Q: What does MACE-MPA-0 (machine-learned potential) give for La2SiO5 (space group P21/c)?
A: The E_form is -3.51 eV atom⁻¹.

Task: estimate the r2SCAN meta-GGA result for TaPd5Zn4 (space group P4/mmm).
Answer: E_form -0.53 eV atom⁻¹

Q: What does r2SCAN meta-GGA give for HgKCsTe (space group P4222)?
A: The E_form is -0.92 eV atom⁻¹.

Q: What does SevenNet-0 (machine-learned potential) give for Ni3Co3Fe (space group P63/m)?
A: The E_form is -0.01 eV atom⁻¹.

Task: estimate the r2SCAN meta-GGA result for Zn2YBaGe2 (space group P-3m1).
Answer: E_form -0.66 eV atom⁻¹

Q: What does BLYP give for Ti4AuZn (space group P4/mmm) (remark: doubtful: it includes the strain energy of another functional's geometry)?
A: The E_form is -0.25 eV atom⁻¹.

Q: What does optB88-vdW give for Rh5NiIn6 (space group P2/m) (remark: doubtful: it includes the strain energy of another functional's geometry)?
A: The E_form is -0.26 eV atom⁻¹.

Q: What does PET-OMAD-S (machine-learned potential) give for Y3PSb2 (space group I4/mmm)?
A: The E_form is -1.31 eV atom⁻¹.

Task: estimate the DFT (PBEsol) result for SrMgRh4 (space group F-43m).
Answer: E_form -0.16 eV atom⁻¹

Q: What does DFT-LDA give for HfZrMoS6 (space group P312)?
A: The E_form is -1.51 eV atom⁻¹.

Task: estimate the HSE06 hybrid DFT result for AlRuMo (space group I4mm) (remark: doubtful: it includes the strain energy of another functional's geometry).
Answer: E_form -0.45 eV atom⁻¹

Task: estimate the r2SCAN+rVV10 result for PbHfCa2O6 (space group P21/c) (remark: doubtful: it includes the strain energy of another functional's geometry).
Answer: E_form -2.86 eV atom⁻¹